First-principles data

formula, space group, case, method, remark, stored elastic energy at 32.5% elongation [meV per atom]
Al3 V1, No. 139, "D022 structure, in tension along [001], other stresses relaxed", DFT-r2SCAN, "run without spin, though a magnetic state lies lower at the highest stress; past the first instability in r2SCAN", 699.3